Computed values

[ωB97M-V//ωB97X-D3(BJ)] gas-phase dissociative electron attachment e⁻ + BMe2(OEt) → BMe(OEt)⁻ + CH3 (remark: not checked against measurements): thermochemical threshold E_th(0 K) = 4.24 eV
[rev-vdW-DF2//r2SCAN+rVV10] amorphous WO3 surface bearing 4.1 OH groups per square nanometer, a model of the native oxide on W metal, reaction Ru(tmm)(CO)3 → Ru(tmm)(CO)2* + CO (Ru(tmm)(CO)3 = tricarbonyl(trimethylenemethane)ruthenium) at a full inhibitor layer of trimethoxy(propyl)silane (bound by Si(nPr)(OMe)3 + H* → SiC5H13O2* + CH4O; 2.0 per nm²), less one molecule per cell,, A = 1.46 nm² per cell (remark: not checked against measurements; from a constrained structure, not a true saddle; one patch of a glass that a learned potential made): energy of the transition state with respect to the separated reactants = 1.50 eV, activation barrier from the adsorbed state = 2.25 eV, transition-state destabilization by the inhibitor (positive if raised), inhibited minus uninhibited surface at their respective best sites = 0.44 eV
[ωB97M-V//ωB97X-D3(BJ)] the gas-phase dissociation VMe3⁻ → VMe2 + CH3⁻ (remark: not checked against measurements): fragmentation energy at 0 K = 3.32 eV
[RPA@PBEsol//r2SCAN+rVV10] Me3SiNMe2/Ru(0001) (clean surface), undissociated, 0.99 molecules/nm² (remark: not checked against measurements): adsorption energy (negative if bound) = -0.88 eV
[optB88-vdW//rev-vdW-DF2] Mo(NH)(OH)*-to-Mo(H2O)N* conversion on Mo/N-terminated beta-Mo2N(001) (remark: the same calculation in rev-vdW-DF2 missed its lab check): barrier height from the adsorbed reactant to the transition state = 2.33 eV
[RPBE on r2SCAN+rVV10 geometries] one Y atom on free-standing monolayer 1H-WS2 with two neighbouring S vacancies in the upper face (remark: the same calculation in r2SCAN+rVV10 missed its lab check): maximum binding energy over all sites, relative to the free atom (positive = bound) = 4.53 eV, ΔE_TS for atom permeation, referenced to the gas-phase atom = 1.46 eV, energy change from an adatom on the pristine sheet to the most stable site = -3.30 eV, energy difference between the penetration transition state and an adatom on the pristine sheet, positive if the transition state is higher = 2.70 eV
[PBEsol ΔSCF on r2SCAN+rVV10 geometries] Ir(111), with a quarter layer of O in fcc hollows (2×2), C atom (bonded to H and 2 C, and to Ir of the surface; C-C 1.42 to 1.49 Å, C-surface Ir 2.23 Å) of intact adsorbed pyrrole, coverage 0.98 per nm² (remark: not checked against measurements; a bond of the surface opens): core-level C 1s binding-energy shift (relative to C bonded to H and 2 C in gaseous pyrrole, after adding the adsorbate-free surface's work function) = 0.11 eV
[r2SCAN+rVV10] free-standing (001) slab of nonpolar orthorhombic (Pbcn) HfO2 with 8 cation layers, indexing cell: 4.9 × 5.7 × 5.2 Å, adsorbates: none (remark: not checked against measurements): ⟨q_Bader⟩ of cations in cation layer 1 (surface layer = 1, average of both faces) = 2.59 e, ⟨q_Bader⟩ of cations in cation layer 2 (surface layer = 1, average of both faces) = 2.66 e, ⟨q_Bader⟩ of cations in cation layer 3 (surface layer = 1, average of both faces) = 2.67 e, ⟨q_Bader⟩ of cations in cation layer 4 (surface layer = 1, average of both faces) = 2.67 e
[r2SCAN] interstitial Al in amorphous MgSiO3, net charge 0, mean of per-cell minimum-energy sites (remark: not checked against measurements; a learned potential made the glass; charge or spin leaves the guest in some cells; the glass settled further in some cells): solution energy relative to bulk Al = 0.84 eV, E_sol vs. isolated Al atom = -2.75 eV
[ωB97M-V/SMD//B3LYP-D4] fourth transition state in the aqueous cleavage of the Si-N bond of Si(NH2)3-NH2 (a cluster model of silicon nitride) by water (helped by HF), 3 further explicit waters, etchant at 1 mol/L, associative path; at this point: Si-N breaks: Wiberg bond index of the Si–N bond to the leaving group = 0.11, partial charge on the central Si from IAO population analysis = 1.80 e, intrinsic atomic orbital (IAO) charge of the departing nitrogen = -0.85 e
[RPBE ΔSCF on r2SCAN+rVV10 geometries] 0.5 ML O(3-fold hollow)/Mo(110)-(2×1), B atom (in BH2; bonded to 2 H, and to O of the surface) of reacted B2H6 (split into B2H5 (on Mo and O) and H (on Mo)), surface concentration Γ = 0.89 nm⁻² (remark: its lab check passed, but had no case like this; other products may be lower): boron 1s electron binding energy below the Fermi level after calibration against a single experimental peak = 190.08 eV
[HSE06] Si_W point defect in suspended monolayer 2H-WSe2 (remark: not checked against measurements): formation energy when neutral (from diamond-structure Si and bcc W) = 3.76 eV
[LAK on r2SCAN geometries] non-crystalline In-Zn oxide of metal composition In:Zn = 1:1, O atom (bonded to 3 In and 1 Zn at 1.93 to 2.50 Å), non-defective cell, melt-quench realization 2 (remark: such values missed their lab check; a learned potential made the glass): ¹⁷O C_Q = 2.54 MHz
[HSE06-D3(BJ)//r2SCAN+rVV10] bare MgO(100), etch step *OH + *OH → *O + H2O(g) (H2O forming from OH and a neighbouring OH; once the site has reacted with 2 HCl), 1.41 nm² cell (remark: not checked against measurements; the initial surface may have a lower form): reaction energy to separated products = 1.68 eV, reaction energy (to the adsorbed products, before desorption) = 1.85 eV
[a collision-limit estimate on ωB97M(2)//PBE0-D3(BJ)] gas-phase reaction NBr → N + Br (remark: not checked against measurements): log10 of an upper bound on the high-pressure rate constant in s⁻¹ at 200 °C = -7.0, log10 of an upper bound on the high-pressure rate constant in s⁻¹ at 300 °C = -3.2, log10 of an upper bound on the high-pressure rate constant in s⁻¹ at 400 °C = -0.5
[PBE0-D3(BJ)//ωB97X-D3(BJ)] the gas-phase dissociative electron attachment e⁻ + ScCl2I → ScClI⁻ + Cl (remark: not checked against measurements): thermochemical threshold E_th(0 K) = 3.55 eV